compound & space group & case & method & remark & result & experiment \\
\hline
HfVAl & P4/nmm & - & DFT (r2SCAN) & - & formation energy -0.2 eV per atom & - \\
MnP-type WP & Pnma & - & LDA (VWN) & - & density of states within about 0.2 eV of the Fermi level 0.401 states/eV per atom & - \\
CsSrH$_2$F & P4/mmm & ε$_{biax}$ = +3% in the (001) plane & r²SCAN+D3(BJ) & - & lowest optical phonon at the zone centre (negative if imaginary) 27.80 cm⁻¹; mean electronic relative permittivity 2.709; long-wavelength refractive index (mean over directions) 1.646; birefringence (extraordinary less ordinary index) -0.018 & - \\
BaPdSbO6 & P312 & - & DFT (PBEsol) & without LO-TO splitting & highest zone-center phonon frequency 620 cm⁻¹ & - \\
B1 RbCl & - & - & BLYP & - & calculated band gap 4.7 eV & band gap 8.2 eV (rocksalt, 80 K, direct, Γ15(3/2)-Γ1 interband threshold, optical absorption) \\
Be4IrAl & F-43m & - & MS-B86bl & - & volume 10 Å³ per atom & - \\
Mg$_4$SbPN$_6$ & Cm & - & DFT (PBEsol) & - & transverse speed of sound in a polycrystal 4.237 km/s; elastic Debye temperature 610.7 K & - \\
ScPdCuSn & F$\bar{4}$3m & - & TM & - & formation energy -0.7 eV per atom & - \\
NaOsF$_6$ & R$\bar{3}$m & - & DFT (r2SCAN) & - & mean electron effective mass 5.30 electron masses & - \\
RuAl$_2$ & P4/mmm & - & hybrid DFT (HSE06) & - & density of states within about 0.4 eV of the Fermi level 0.286 states/eV per atom; highest zone-centre vibration of the computed cell 411.3 cm⁻¹ & - \\
CaPdO$_3$ & P6$_3$22 & - & DFT (r2SCAN) & - & static dielectric constant 10 & - \\
B$_5$N$_3$PAs & Imm2 & strained +2.25% in shear between [001] and [100] & r²SCAN0 & - & calculated smallest direct gap 2.120 eV; energy relative to the unstrained cell 3.472 meV/atom; shear stress 6.037 GPa & - \\